Simulation summary

Compound & Space group & Case & Theory & Result \\
\hline
Cl2OS & P2_1/c & pressure: 1 GPa & HSE06+D3 & longest center-to-vertex distance in the O coordination polyhedron 1.430 Å; volume change -12.42 % \\
C2H4O2SSe & Pc & -1% axial strain in the [010] direction & HSE06+D3 & longest center-to-vertex distance in the O coordination polyhedron 1.432 Å \\
IrO6Sr2Zr & C2/m & pressure: 2 GPa & r2SCAN & longest center-to-vertex distance in the O coordination polyhedron 2.063 Å; volume change -1.084 % \\
O3Sc2 & Pbca & (100) biaxial strain, ε = +1.2% & HSE06 & longest center-to-vertex distance in the O coordination polyhedron 2.237 Å; perpendicular strain ε⊥ along the (100) normal -0.904 % \\
AsCl2FO & P2_1/c & pressure: 2 GPa & r2SCAN+D3(BJ) & longest center-to-vertex distance in the O coordination polyhedron 1.618 Å; volume change -11.94 % \\
Mg2O7V2 & P-1 & (001) biaxial strain, ε = +1.5% & HSE06 & longest center-to-vertex distance in the O coordination polyhedron 1.789 Å; perpendicular strain ε⊥ along the (001) normal -1.720 % \\
O4Sn3 & P2_1/c & -0.75% axial strain in the [001] direction & r2SCAN+rVV10 & longest center-to-vertex distance in the O coordination polyhedron 2.113 Å; mean transverse normal strain 0.336 % \\
C22H14N2O2S & C2/c & (100) biaxial strain, ε = +1.6% & r2SCAN+D3(BJ) & longest center-to-vertex distance in the O coordination polyhedron 1.434 Å; perpendicular strain ε⊥ along the (100) normal -0.755 % \\